First-principles data

the reaction CH2NH2* → CH2NH* + H* on Si-terminated C54-TiSi2(111) by optB88-vdW//rev-vdW-DF2 (remark: the same calculation in rev-vdW-DF2 missed its lab check) => activation barrier from the adsorbed reactant 0.97 eV
pre-reaction complex of the gas-phase ligand exchange IrF₆ + AlCl₃ → IrClF₅ + AlCl₂F, on the quartet potential energy surface by ωB97X-D3(BJ) => Ir-F distance (bond that the reaction breaks) 2.02 Å, Ir-F Mayer bond order (bond that the reaction breaks) 0.40, Al-Cl distance (bond that the reaction breaks) 2.20 Å, Al-Cl Mayer bond order (bond that the reaction breaks) 0.83, Ir-Cl distance (bond that the reaction forms) 4.33 Å, Ir-Cl Mayer bond order (bond that the reaction forms) 0.00
wurtzite BeO doped with 4.17% Mg on the cation sites, σ = 0, single SQS configuration, Be₄₆Mg₂O₄₈ by r²SCAN (remark: not checked against measurements) => electromechanical coupling kt² 0.6 %
F-43m 3C-SiC with N impurities filling 6.25% of the C sites (N_N = 3.0×10²¹ cm⁻³), non-SOC calculation, ordered array of neutral impurities, host at its undoped r2SCAN lattice constants by HSE06 on r²SCAN geometries (remark: not checked against measurements) => shift of the valence band edge on doping (aligned at the host's cores) -0.143 eV, spectral weight kept by the valence band edge 96 %, share of the valence band edge on N 2.2 %, shift of the conduction band edge on doping (aligned at the host's cores) -0.182 eV, spectral weight kept by the conduction band edge 99 %, share of the conduction band edge on N 2.4 %
amorphous HfO₂ surface bearing 6.7 OH groups per nm², inhibitor layer of pyrrole (bound by pyrrole + OH* → C4H4N* + H2O), 1.19 nm² supercell by HSE06-D3(BJ)//r²SCAN+rVV10 (remark: r2SCAN+rVV10 missed its lab check on layers' densities and losses; one patch of a glass that a learned potential made) => reaction energy per added molecule (from 0 to 0.8 per nm²) 0.02 eV, reaction energy per added molecule (from 0.8 to 1.7 per nm²) 0.41 eV, reaction energy per added molecule (from 1.7 to 2.5 per nm²) 0.53 eV
amorphous In-Ga-Zn oxide (In:Ga:Zn = 2:2:1), In atom (bonded to 5 O at 2.05 to 2.25 Å), defect-free, quenched sample 6 by LAK on r²SCAN geometries (remark: such values missed their lab check, which had only other elements; a learned potential made the glass) => quadrupole coupling C_Q of ¹¹⁵In 394 MHz
the gas-phase dissociative ionization e⁻ + SnMeCl3 → SnCl3 + CH3⁺ + 2 e⁻ by ωB97M-V//ωB97X-D3(BJ) (remark: not checked against measurements) => thermochemical threshold energy at 0 K 12.65 eV
the reaction Ni(CH2CHCH2)(Cp)* → Ni(CH2CHCH2)* + (Cp)* on Ni/Si-terminated NiSi(111) precovered with 13.0 Si per nm², 1.16 nm² cell by rev-vdW-DF2 (remark: this method missed its lab check on clean surfaces' barriers; DFT didn't follow the whole path) => activation barrier from the adsorbed reactant 0.79 eV, reverse activation barrier from the separately adsorbed products 2.93 eV, energy of the transition state relative to the gas-phase reactant 0.14 eV
a-InGaZnO₄ (cooling rate 270 K/ps), 12 O atoms (those within 4 Å of the defect) at an O vacancy (charge +2; the missing O was bonded to 1 In, 1 Ga and 2 Zn; nearest metals In at 2.4 Å, Zn at 2.4 Å, Ga at 2.6 Å, Zn at 3.0 Å and Zn at 3.2 Å) by r²SCAN (remark: not checked against measurements; a learned potential made the glass; without the cell's charged background, about 0.2 eV higher per unit of positive charge) => mean initial-state O 1s binding-energy shift (relative to the same atoms without the defect) 0.08 eV
polar orthorhombic (Pca21) Hf₀.₅Zr₀.₅O₂ with La on 6.25% of the cation sites and compensating vacancies on 1.56% of the O sites, (111)-oriented film at -2% epitaxial strain, biaxial, one Hf₁₅Zr₁₅La₂O₆₃ special quasirandom structure, uniform switching through the t-phase by PBEsol (remark: the same calculation in r2SCAN+rVV10 missed its lab check; real films switch at far lower fields) => intrinsic coercive field from the path's steepest slope (forward) 7.1 MV/cm, intrinsic coercive field from the path's steepest slope (backward) 3.7 MV/cm
W(110) surface covered by half a monolayer of oxygen on triply coordinated sites in a (2×1) pattern, (cyclopentadienyl)tris(dimethylamido)hafnium adsorbed, 1.13 nm² supercell by r²SCAN+rVV10 (remark: not checked against measurements; crowded by its periodic images) => molecular adsorption energy (negative if bound) -2.05 eV
an isolated pair of neutral Fe and Cd atoms, lowest electronic state found, classical scattering by the repulsive part of the potential, by centre-of-mass energy by scalar-relativistic PBE0 (remark: not checked against measurements) => momentum-transfer cross section (at 100 eV) 4.32 Å², momentum-transfer cross section (at 300 eV) 2.62 Å², momentum-transfer cross section (at 1000 eV) 1.41 Å², momentum-transfer cross section (at 3000 eV) 0.763 Å²
loss of one H atom from adsorbed CHCHCCCH₂CHC to the Ir(111) surface, leaving CCHCH₂CCCHC* and H* by rev-vdW-DF2 => C-H distance in the transition state (breaking bond) 1.49 Å, magnitude of the transition state's imaginary frequency (rigid slab) 818 cm-1, net Bader charge on the adsorbate in the transition state -0.85 e, zero-point correction to the forward barrier -0.14 eV
isolated Ne⁰–S⁰ atom pair, sign convention: + for a positive S end, state: lowest found by scalar-relativistic r²SCAN => dipole moment (1.4 Å apart) -3.23 D, dipole moment (1.5 Å apart) -2.83 D, dipole moment (1.6 Å apart) -2.46 D, dipole moment (1.8 Å apart) -1.76 D, dipole moment (2 Å apart) -1.15 D, dipole moment (2.2 Å apart) -0.72 D
SiOCH, modeled as methylated amorphous SiO₂ with 2.8 Si-CH₃ and 1.4 OH per nm², reaction O-H* + Ta(NtBu)(NMe2)3 → O-Ta(NHtBu)(NMe2)3* (Ta(NtBu)(NMe2)3 = (tert-butylimido)tris(dimethylamido)tantalum), 1.45 nm² supercell, gas pressure 10 Pa by transition-state theory on rev-vdW-DF2//r²SCAN+rVV10 (remark: this method missed its lab check on sticking probabilities; one patch of a glass that a learned potential made; the slab may have a lower form; with estimated vibrations) => log10 of the rate constant of the reaction from the adsorbed state in s⁻¹ (250 °C) 11.4
gas-phase dissociative ionization e⁻ + C2F5CH=CH2 → C2F5 + C2H3⁺ + 2 e⁻, parent molecule: 3,3,4,4,4-pentafluoro-1-butene by B2GP-PLYP-D3(BJ)//ωB97X-D3(BJ) (remark: this method's mean absolute error is over its lab check's limit) => thermochemical threshold energy at 0 K 13.05 eV